DFT results

According to r²SCAN on HSE06 geometries, a complex of an aluminum substitutional on hafnium and a silicon substitutional on hafnium in hafnium(IV) oxide (#29) (charge 0, spin 1/2, about C1 symmetry, nucleus: Hf with 7 O at 2.04 to 2.25 Å, 2.25 Å from the atom with the most spin) (remark: a lower, rearranged state exists; the electron may be partly the host's own) has a ∫(ρ↑ − ρ↓) dV over the atom's Voronoi cell of -0.008 electrons.